compound; space group; functional; remark; me* [m_0]
tetragonal Mg4CsPAs2; P4/mmm; optPBE-vdW; doubtful; 0.37